## LiLuSiCO₆ (R3, No. 146)
r2SCAN+D3(BJ)-ATM results
remark: doubtful
average electron effective mass: 0.97 m₀

## Ga₂NAs (P3m1, No. 156), +1% (112̄0) biaxial strain
DFT-LDA results
energy difference ΔE with respect to the unstrained lattice: 1.601 meV per atom
mean biaxial stress (tension positive): 1.707 GPa

## AgH (P6₃/mmc, No. 194)
r²SCAN results
electronic density of states near the Fermi level (within about 0.2 eV): 0.122 states/eV per atom

## Co4PtAl5 (P4/mmm)
GGA-PBEsol results
lowest optical-branch frequency at the BZ center (negative for an imaginary mode): 62.70 cm⁻¹

## IrCu2Al4 (Cmmm)
PET-OMat-S (machine-learned potential) results
V/N: 14.6 Å3/atom

## Ca₃Al₂O₆ (I4/mmm, No. 139)
HSE results
average electron effective mass: 0.56 m₀

## ordered PbS₀.₂₅Te₀.₇₅ (C2/m, No. 12)
r2SCAN+SOC results
V/N: 32.5 Å3/atom

## Ga₄Al₂N₃P₃ (C222, No. 21)
MACE-MPA-0 (machine-learned potential) results
remark: without LO-TO splitting
maximum zone-center phonon frequency (no LO-TO splitting): 481 cm⁻¹